## hexagonal VSi₂, +1% strain applied along the [0001] axis
TPSS results
DOS near EF (about ±0.2 eV): 0.592 states/eV per atom

## ZnIrF6 [R-3]
HSE06 results
computed energy band gap: 2.11 eV

## BaBi2Sc2Se7 [R32]
r2SCAN results
V/N: 41.7 Å3/atom

## monoclinic Mo₃Hf₂Ta₃C₈ (molybdenum hafnium tantalum carbide) [P2/m]
MACE-MPA-0 (machine-learned potential) results
remark: without LO-TO splitting
highest Γ-point phonon frequency: 661 cm-1

## tetragonal PbGe₄S₃Te₂ [I4mm]
EV93 results
remark: doubtful: the gap is so narrow that the bands may be crossed or inverted
computed Eg^dir: 0.210 eV

## trigonal Al₃B₃Sb₄As₂ [P3m1]
TASK results
DOS near EF (about ±0.4 eV): 0.033 states/eV per atom

## trigonal Co₂Ga₂Ge (cobalt gallium germanide) [P3̄m1], (0001) plane strained biaxially by -1%
BLYP results
DOS near EF (about ±0.2 eV): 0.617 states/eV per atom

## orthorhombic IF₅ [Cmc2₁], under 1 GPa pressure
CAM-B3LYP results
computed energy band gap: 9.50 eV